DFT results

Crystal, Symmetry, Case, Theory, Remark, "Vacancy–solute binding energy, positive for attraction [eV]"
Ta4N3, I4/mmm, "molybdenum diffusion by exchange with a vacancy, ordered alloy, substitutional on the Ta site, paired with a Ta vacancy", RPBE on r²SCAN geometries, not checked against measurements, 0.06